Relaxed structures from a DFT study of CH3C(CH)C(CH2)CH3 adsorbed on Al/Ru-terminated RuAl(110)

They can include metastable forms and reference structures, such as a clean host or a free molecule. Learned potentials proposed many of the starting structures, and made any amorphous part.

A slab (Al32C6H9Ru32), relaxed in rev-vdW-DF2 with the first 32 atoms held:
79
Lattice="10.3674 0 0 -3.4558 9.7744 0 0 0 25" pbc="T T F"
Ru 0.864 1.222 6
Al 3.456 1.222 6
Ru 6.048 1.222 6
Al 8.639 1.222 6
Al 0 3.665 6
Ru 2.592 3.665 6
Al 5.184 3.665 6
Ru 7.776 3.665 6
Ru -0.864 6.109 6
Al 1.728 6.109 6
Ru 4.32 6.109 6
Al 6.912 6.109 6
Al -1.728 8.553 6
Ru 0.864 8.553 6
Al 3.456 8.553 6
Ru 6.048 8.553 6
Al 0 0 8.116
Ru 2.592 0 8.116
Al 5.184 0 8.116
Ru 7.776 0 8.116
Ru -0.864 2.444 8.116
Al 1.728 2.444 8.116
Ru 4.32 2.444 8.116
Al 6.912 2.444 8.116
Al -1.728 4.887 8.116
Ru 0.864 4.887 8.116
Al 3.456 4.887 8.116
Ru 6.048 4.887 8.116
Ru -2.592 7.331 8.116
Al 0 7.331 8.116
Ru 2.592 7.331 8.116
Al 5.184 7.331 8.116
Ru 0.864 1.227 10.215
Al 3.468 1.224 10.198
Ru 6.054 1.218 10.202
Al 8.649 1.23 10.24
Ru 2.583 3.678 10.205
Al 5.179 3.669 10.213
Ru 7.79 3.66 10.222
Ru -0.86 6.101 10.214
Al 1.725 6.119 10.192
Ru 4.315 6.115 10.209
Al 6.904 6.117 10.193
Al -1.736 8.541 10.212
Ru 0.854 8.55 10.216
Ru 6.029 8.558 10.197
Al 0.001 3.657 10.257
Al 3.452 8.56 10.251
Al 1.789 2.401 12.247
Ru 4.328 2.419 12.298
Al 6.872 2.514 12.272
Al 3.447 4.851 12.339
Ru 6.018 4.947 12.295
Al 8.584 4.9 12.277
Ru 2.534 7.252 12.306
Ru 7.724 7.306 12.296
Al 5.112 7.388 12.346
Al -3.377 9.719 12.275
Ru -0.798 9.753 12.286
Ru 7.832 0.065 12.356
Ru 0.819 4.877 12.427
Al -0.05 7.309 12.375
Al 1.797 9.745 12.354
Ru -0.811 2.387 12.615
C -0.483 4.106 13.88
C 8.212 1.804 14.299
H -1.321 4.623 14.409
H 7.69 0.825 14.456
H 7.562 2.628 14.636
C 0.048 2.944 14.604
C 9.593 1.785 14.761
H 2.066 2.16 15.048
H 1.91 3.935 15.062
H 0.791 0.313 15.18
C 1.392 2.998 15.297
H 6.039 9.464 15.28
C 10.127 0.568 15.471
H 1.215 2.958 16.388
H -0.241 0.759 16.559

A slab (Al32C6H9Ru32), relaxed in rev-vdW-DF2 with the first 32 atoms held:
79
Lattice="10.3674 0 0 -3.4558 9.7744 0 0 0 25" pbc="T T F"
Ru 0.864 1.222 6
Al 3.456 1.222 6
Ru 6.048 1.222 6
Al 8.639 1.222 6
Al 0 3.665 6
Ru 2.592 3.665 6
Al 5.184 3.665 6
Ru 7.776 3.665 6
Ru -0.864 6.109 6
Al 1.728 6.109 6
Ru 4.32 6.109 6
Al 6.912 6.109 6
Al -1.728 8.553 6
Ru 0.864 8.553 6
Al 3.456 8.553 6
Ru 6.048 8.553 6
Al 0 0 8.116
Ru 2.592 0 8.116
Al 5.184 0 8.116
Ru 7.776 0 8.116
Ru -0.864 2.444 8.116
Al 1.728 2.444 8.116
Ru 4.32 2.444 8.116
Al 6.912 2.444 8.116
Al -1.728 4.887 8.116
Ru 0.864 4.887 8.116
Al 3.456 4.887 8.116
Ru 6.048 4.887 8.116
Ru -2.592 7.331 8.116
Al 0 7.331 8.116
Ru 2.592 7.331 8.116
Al 5.184 7.331 8.116
Ru 0.87 1.217 10.202
Ru 6.042 1.224 10.209
Al 8.635 1.225 10.213
Al 0.003 3.653 10.198
Ru 2.592 3.675 10.216
Al 5.175 3.664 10.193
Ru 7.761 3.669 10.205
Ru -0.869 6.107 10.215
Al 1.736 6.12 10.212
Ru 4.329 6.107 10.214
Al -1.732 8.54 10.24
Ru 6.059 8.54 10.222
Ru 0.854 8.568 10.197
Al 3.446 8.557 10.193
Al 3.448 1.222 10.251
Al 6.92 6.11 10.258
Al -1.666 4.844 12.247
Al 5.106 0.047 12.346
Ru 7.71 0.008 12.295
Al 10.289 0.014 12.271
Ru -0.837 2.444 12.298
Ru 4.376 2.523 12.306
Al 6.944 2.464 12.338
Ru 0.907 4.832 12.286
Al 0.079 7.274 12.275
Ru 2.598 7.386 12.295
Al 5.154 7.379 12.277
Al 1.779 2.388 12.354
Al 3.461 4.94 12.375
Ru 6.042 4.933 12.426
Ru -0.905 9.699 12.356
Ru -2.521 7.298 12.614
C 6.334 6.418 13.879
C -2.414 8.761 14.298
H 5.569 7.038 14.408
H -1.663 9.578 14.456
C 7.607 6.303 14.604
H 6.96 9.1 14.636
C -1.939 7.463 14.759
H 7.294 4.216 15.058
H -1.349 4.666 15.052
H -0.035 6.471 15.175
C 8.003 5.019 15.297
H 0.008 8.247 15.277
C -0.613 7.361 15.468
H 7.976 5.197 16.388
H -0.792 7.298 16.556

A slab (Al32C6H9Ru32), relaxed in rev-vdW-DF2 with the first 32 atoms held:
79
Lattice="10.3674 0 0 -3.4558 9.7744 0 0 0 25" pbc="T T F"
Ru 0.864 1.222 6
Al 3.456 1.222 6
Ru 6.048 1.222 6
Al 8.639 1.222 6
Al 0 3.665 6
Ru 2.592 3.665 6
Al 5.184 3.665 6
Ru 7.776 3.665 6
Ru -0.864 6.109 6
Al 1.728 6.109 6
Ru 4.32 6.109 6
Al 6.912 6.109 6
Al -1.728 8.553 6
Ru 0.864 8.553 6
Al 3.456 8.553 6
Ru 6.048 8.553 6
Al 0 0 8.116
Ru 2.592 0 8.116
Al 5.184 0 8.116
Ru 7.776 0 8.116
Ru -0.864 2.444 8.116
Al 1.728 2.444 8.116
Ru 4.32 2.444 8.116
Al 6.912 2.444 8.116
Al -1.728 4.887 8.116
Ru 0.864 4.887 8.116
Al 3.456 4.887 8.116
Ru 6.048 4.887 8.116
Ru -2.592 7.331 8.116
Al 0 7.331 8.116
Ru 2.592 7.331 8.116
Al 5.184 7.331 8.116
Ru 0.886 1.212 10.22
Ru 6.058 1.229 10.191
Al 8.657 1.227 10.219
Al -0.002 3.659 10.207
Ru 2.586 3.671 10.214
Al 5.183 3.661 10.224
Ru 7.774 3.667 10.206
Ru -0.877 6.101 10.191
Ru 4.309 6.116 10.204
Al 6.899 6.101 10.21
Ru 0.868 8.543 10.209
Ru 6.054 8.548 10.205
Al -1.73 8.561 10.219
Al 3.47 8.555 10.213
Al 3.453 1.207 10.254
Al 1.73 6.106 10.266
Al -0.093 7.352 12.227
Al 0.022 0.031 12.317
Ru 7.802 0.015 12.298
Ru 4.32 2.448 12.311
Al 6.922 2.443 12.343
Ru -0.834 2.48 12.308
Al 1.732 2.469 12.318
Al 3.488 4.879 12.276
Ru 6.05 4.893 12.306
Al 8.62 4.888 12.329
Al 5.129 7.333 12.326
Ru 7.701 7.337 12.282
Al 1.792 9.764 12.257
Ru 0.809 4.978 12.439
Ru 2.56 7.334 12.452
Ru -0.81 9.756 12.489
C 1.365 6.36 13.881
C 1.28 7.737 14.316
C -0.062 8.523 14.305
C 3.46 0.182 14.476
H 1.84 5.659 14.598
H 4.43 0.665 14.653
H -1.438 6.84 14.706
H 2.669 0.649 15.075
C -1.144 7.816 15.13
H -2.042 8.444 15.211
C 2.115 8.08 15.549
H 2.479 9.117 15.519
H 2.993 7.423 15.613
H -0.767 7.618 16.151
H 1.517 7.959 16.471

A slab (Al32C6H9Ru32), relaxed in rev-vdW-DF2 with the first 32 atoms held:
79
Lattice="10.3674 0 0 -3.4558 9.7744 0 0 0 25" pbc="T T F"
Ru 0.864 1.222 6
Al 3.456 1.222 6
Ru 6.048 1.222 6
Al 8.639 1.222 6
Al 0 3.665 6
Ru 2.592 3.665 6
Al 5.184 3.665 6
Ru 7.776 3.665 6
Ru -0.864 6.109 6
Al 1.728 6.109 6
Ru 4.32 6.109 6
Al 6.912 6.109 6
Al -1.728 8.553 6
Ru 0.864 8.553 6
Al 3.456 8.553 6
Ru 6.048 8.553 6
Al 0 0 8.116
Ru 2.592 0 8.116
Al 5.184 0 8.116
Ru 7.776 0 8.116
Ru -0.864 2.444 8.116
Al 1.728 2.444 8.116
Ru 4.32 2.444 8.116
Al 6.912 2.444 8.116
Al -1.728 4.887 8.116
Ru 0.864 4.887 8.116
Al 3.456 4.887 8.116
Ru 6.048 4.887 8.116
Ru -2.592 7.331 8.116
Al 0 7.331 8.116
Ru 2.592 7.331 8.116
Al 5.184 7.331 8.116
Ru 0.855 1.23 10.209
Al 3.442 1.218 10.222
Ru 6.026 1.205 10.177
Al 8.646 1.218 10.24
Al 0.015 3.67 10.211
Ru 2.601 3.659 10.202
Al 5.188 3.689 10.245
Ru 7.792 3.663 10.219
Ru -0.866 6.112 10.21
Al 1.735 6.11 10.223
Ru 4.331 6.106 10.221
Al 6.9 6.102 10.224
Al -1.723 8.556 10.211
Ru 0.866 8.552 10.203
Al 3.467 8.557 10.226
Ru 6.046 8.555 10.209
Al 6.775 2.425 12.169
Al 5.154 0.008 12.33
Al 1.68 2.438 12.331
Ru 4.232 2.465 12.316
Ru 0.852 4.893 12.299
Al 3.424 4.929 12.313
Al 8.625 4.86 12.329
Ru -2.575 7.324 12.28
Al 0.026 7.331 12.347
Ru 2.615 7.365 12.305
Al 5.206 7.354 12.318
Al -3.431 9.753 12.279
Ru -0.865 9.77 12.31
Ru 7.748 0.076 12.383
Ru 9.496 2.457 12.427
Ru 6.051 4.823 12.497
C 8.014 1.77 13.739
C 8.301 3.073 14.312
H 8.185 0.913 14.436
C 7.279 4.232 14.363
C 5.869 3.91 14.45
H 5.574 2.855 14.579
H -1.674 5.831 14.933
H 5.24 4.589 15.037
H 6.976 6.24 15.116
C 7.708 5.428 15.217
H -0.478 2.168 15.476
C 9.202 3.021 15.546
H -0.558 3.93 15.647
H 7.761 5.141 16.282
H 8.598 2.909 16.465

A slab (Al32C6H9Ru32), relaxed in rev-vdW-DF2 with the first 32 atoms held:
79
Lattice="10.3674 0 0 -3.4558 9.7744 0 0 0 25" pbc="T T F"
Ru 0.864 1.222 6
Al 3.456 1.222 6
Ru 6.048 1.222 6
Al 8.639 1.222 6
Al 0 3.665 6
Ru 2.592 3.665 6
Al 5.184 3.665 6
Ru 7.776 3.665 6
Ru -0.864 6.109 6
Al 1.728 6.109 6
Ru 4.32 6.109 6
Al 6.912 6.109 6
Al -1.728 8.553 6
Ru 0.864 8.553 6
Al 3.456 8.553 6
Ru 6.048 8.553 6
Al 0 0 8.116
Ru 2.592 0 8.116
Al 5.184 0 8.116
Ru 7.776 0 8.116
Ru -0.864 2.444 8.116
Al 1.728 2.444 8.116
Ru 4.32 2.444 8.116
Al 6.912 2.444 8.116
Al -1.728 4.887 8.116
Ru 0.864 4.887 8.116
Al 3.456 4.887 8.116
Ru 6.048 4.887 8.116
Ru -2.592 7.331 8.116
Al 0 7.331 8.116
Ru 2.592 7.331 8.116
Al 5.184 7.331 8.116
Ru 0.864 1.221 10.21
Al 3.453 1.234 10.197
Ru 6.061 1.218 10.22
Al 8.646 1.231 10.183
Al -0.004 3.66 10.225
Ru 2.579 3.673 10.21
Al 5.181 3.665 10.213
Ru 7.769 3.662 10.216
Ru -0.864 6.097 10.214
Ru 4.3 6.123 10.212
Al 6.908 6.105 10.2
Al -1.736 8.552 10.211
Ru 0.865 8.556 10.2
Ru 6.041 8.56 10.213
Al 1.714 6.107 10.263
Al 3.459 8.567 10.251
Ru 2.584 0.037 12.284
Al 5.154 0.018 12.279
Ru 4.294 2.433 12.292
Ru 9.471 2.383 12.3
Al 1.685 2.466 12.346
Al -1.665 4.852 12.347
Al 3.52 4.867 12.287
Ru 6.095 4.873 12.297
Al 5.212 7.297 12.277
Ru 7.78 7.297 12.292
Al -0.024 7.362 12.267
Al 6.888 2.429 12.36
Al -3.435 9.74 12.361
Ru 4.363 9.761 12.449
Ru 0.952 4.928 12.478
Ru 2.591 7.377 12.5
C 3.104 8.968 13.897
H 2.366 9.646 14.385
C 1.702 5.523 14.486
C 3.169 7.625 14.505
C 1.844 6.984 14.573
H 2.59 4.95 14.782
H -0.293 7.268 14.947
H 5.298 7.579 14.929
H 0.796 5.118 14.971
H 0.633 8.784 15.006
H 4.48 6.018 15.206
C 0.68 7.708 15.228
C 4.361 7.11 15.272
H 4.236 7.371 16.34
H 0.782 7.594 16.323
